Simulation summary

model 3 of an O vacancy near the interface of SiO<sub>2</sub> on polar 4H-SiC faces, 3.8 Å into the amorphous SiO2 from interface 1, the Si face, (0001), of 4H-SiC against SiO2, at a site bonded to 2 Si, Fermi level at the VBM of 4H-SiC, against O2 molecules by HISS (remark: one site in one model; includes a wider rearrangement of the stack; the carrier is trapped on other atoms nearby; its rebonding leaves an atom further out short of a bond; not checked against measurements) -> ΔE<sub>f</sub>, charge state +1 5.01 eV
monoclinic ZrO<sub>2</sub> (P2<sub>1</sub>/c, no. 14), Mo incorporated on the Zr sublattice, charge 0, spin 1, about C1 symmetry, nucleus: Zr with 7 O at 2.06 to 2.26 Å, 3.45 Å from the atom with the most spin by r²SCAN on HSE06 geometries (remark: hardly checked against measurements for such a metal; the isotropic part lacks core polarization; in a test radical the isotropic part was over 25% off the all-electron value) -> ⁹¹Zr anisotropic hyperfine coupling constant b (A∥ = a + 2b) -0.36 MHz
hydroxylated α-Al2O3(1-102), with 4.1 terminal OH and 4.1 bridging OH per nm², after adsorbing 0.8 HF per nm², 1.22 nm² surface cell by r²SCAN+rVV10 (remark: from a provisional projection; the starting surface has a lower form) -> back-bond strength as mean ICOHP before modification, Al–O bonds that stay intact at surface Al bonding to 1 added F -4.15 eV, mean ICOHP of the intact Al–O back bonds after modification, for surface Al bonded to 1 added F -4.38 eV
a-InGaO (In:Ga = 2:1), In atom (bonded to 6 O at 2.06 to 2.47 Å), quenched structure 3, no defects by LAK on r²SCAN geometries (remark: such values missed their lab check, which had only other elements; a learned potential made the glass; the sign means little, as η is near 1) -> C_Q(¹¹⁵In) 255 MHz
a-InZnO (In:Zn = 5:1), O atom (neighbours In at 2.10 Å (which has 5 O), In at 2.11 Å (6 O), In at 2.14 Å (5 O), In at 2.34 Å (6 O); 2.11 Å from the defect) at an O vacancy (charge +2; the missing O was bonded to 4 In; nearest metals In at 2.1 Å, In at 2.4 Å, In at 2.6 Å, In at 3.1 Å and In at 3.1 Å) by r²SCAN with half a core hole (remark: such values missed their lab check; a learned potential made the glass) -> O K-edge absorption onset shift relative to the same atom without the defect 0.36 eV, O K-edge XAS centroid shift vs. the same atom in the defect-free structure -0.01 eV
reaction HCOOH* → HCO* + OH* on Ru(0001) precovered with 2.9 tmm per nm², 1.02 nm² cell, tmm: trimethylenemethane by harmonic transition-state theory on rev-vdW-DF2 (remark: this method missed its lab check on clean surfaces' barriers) -> 200 °C forward rate constant, log10(k/s⁻¹) 11.1, 300 °C forward rate constant, log10(k/s⁻¹) 11.5, 400 °C forward rate constant, log10(k/s⁻¹) 11.7
bixbyite In<sub>2</sub>O<sub>3</sub>(111) hydroxylated to 3.4 bridging OH groups per nm², gain peak (mostly the O-H stretch of hydrogen-bonded OH bonded to three In) in the infrared difference spectrum (after less before, reacting groups only, field normal to the surface, 20 cm-1 line width) of the step O-H* + HfCl4 → O-HfCl3* + HCl, cell area 1.8 nm² by r²SCAN+rVV10 (remark: not checked against measurements; the product may have lower forms) -> increase in infrared intensity per cell (equivalent single line of the same height) 140 km/mol
TiC (Fm-3m), Ga on Ti's site by r²SCAN -> Bader charge on Ga 1.48 e, local magnetic moment on Ga 0 μB, minimum Ga-C distance 2.20 Å
ordered Hf<sub>0.5</sub>Zr<sub>0.5</sub>O<sub>2</sub> (Pc, no. 7), Ti incorporated on the Hf sublattice paired with N incorporated on the O sublattice, chemically ordered alloy, most stable configuration at every charge state by DD-r²SCAN (remark: not checked against measurements) -> defect relaxation volume in charge state +1 at E<sub>F</sub> = E<sub>VBM</sub> -1.2 Å³, relaxation volume (charge state +1, electron reservoir at the CBM) 0.9 Å³, strain derivative of the defect formation energy, dE_f/dε, for biaxial tension in the (001) plane, q = +1, E<sub>F</sub> at the VBM 68 meV/%, formation energy change per unit tensile strain under [100] uniaxial stress, q = +1, E<sub>F</sub> at the valence band maximum 52 meV/%
the aqueous cleavage of the Si-N bond of SiF3-N(SiH3)2 (a cluster model of silicon nitride) by OH⁻, 6 further explicit waters, etchant at 1 mol/L, associative path by ωB97M-V/C-PCM//B3LYP-D4 (remark: this method missed its lab check; the change with temperature is unreliable; ωB97M-V's Si-N barriers are far below those from measured etch rates) -> log10 k (Eyring, per bond, k in s⁻¹, 80 °C, 1 M etchant) -0.2
amorphous Ga2O3, Ga atom (bonded to 5 O; 3.73 Å from the defect) at an O vacancy (charge +2; the missing O was bonded to 3 Ga; nearest metals Ga at 2.4 Å, Ga at 2.5 Å, Ga at 2.7 Å, Ga at 3.1 Å and Ga at 3.7 Å) by HSE06 on r²SCAN geometries (remark: such values missed their lab check; a learned potential made the glass; includes a lasting rearrangement of the glass) -> ⁷¹Ga C_Q -14.9 MHz
Rh (Fm-3m), C-F pair (interstitial C and F off-centre on a vacant Rh site), 108-site supercell, 2.52 Å apart, sharing no host neighbours, C beside 5 Rh, F beside 4 Rh by r²SCAN -> excess relaxation volume of the pair over the two separated defects combined -0.8 Å³, maximum host-atom displacement 0.09 Å, Bader charge on C -0.46 e, minimum C-Rh distance 1.97 Å, Bader charge on F -0.68 e, minimum F-Rh distance 2.27 Å
the gas-phase ligand exchange Sn(CH3)4 + SiH3N(CH3)2 → Sn(N(CH3)2)(CH3)3 + SiH3CH3 by ωB97M-V//ωB97X-D3(BJ) (remark: not checked against measurements) -> ΔH<sub>rxn</sub> at 298 K 30.6 kJ mol⁻¹, Gibbs free energy change for the reaction at 100 °C and 1 bar 31.3 kJ mol⁻¹, Gibbs free energy change for the reaction at 200 °C and 1 bar 31.8 kJ mol⁻¹, Gibbs free energy change for the reaction at 300 °C and 1 bar 32.3 kJ mol⁻¹, Gibbs free energy change for the reaction at 400 °C and 1 bar 32.9 kJ mol⁻¹
polar orthorhombic ZrO<sub>2</sub> whose cation sites are 6.25% La and 6.25% Sc, with 3.12% of the O sites vacant to compensate, zero external stress, one Zr<sub>28</sub>La<sub>2</sub>Sc<sub>2</sub>O<sub>62</sub> SQS supercell, one domain, index 1 for the long axis and 3 for the polar axis, pointing along P relative to fluorite by LDA (remark: not checked against measurements; a more distorted form of the stress-free polar phase is lower) -> stiffness tensor element c<sub>44</sub> 72 GPa, stiffness tensor element c<sub>55</sub> 68 GPa, stiffness tensor element c<sub>66</sub> 97 GPa
a-Al<sub>2</sub>O<sub>3</sub>/a-InGa<sub>3</sub>Zn<sub>2</sub>O<sub>8</sub> stack, O atom (bonded to 3 Al at 1.76 to 2.09 Å; 2.2 Å from the defect's centre; 3.4 Å into the amorphous Al2O3 from the interface) at an O vacancy (charge 0; 1.2 Å into the amorphous Al2O3 from the interface) in a stack by PBEsol ΔSCF on HSE06 geometries (remark: atoms' shifts narrowly missed their lab check; one small model of the interface; includes a wider rearrangement of the stack; atoms move off their sites) -> O 1s core-electron binding energy shift (ΔCEBE), zeroed at the interior average of the amorphous Al<sub>2</sub>O<sub>3</sub> film without the defect -0.87 eV, ΔE<sub>init</sub>(O 1s) relative to the mean binding energy inside defect-free a-Al<sub>2</sub>O<sub>3</sub> -0.13 eV, screening contribution to the O 1s binding-energy shift with respect to the average inside the a-Al<sub>2</sub>O<sub>3</sub> without the defect -0.74 eV
rhombohedral LaAlO<sub>3</sub> (R-3c, no. 167), vacancy on the La sublattice, net magnetization 1 μB (q = -2), 0 μB (q = -3) by HISS -> configuration coordinate displacement ΔQ for the -2/-3 transition 4.33 amu^½ Å, largest single-atom relaxation between charge states -2 and -3 0.24 Å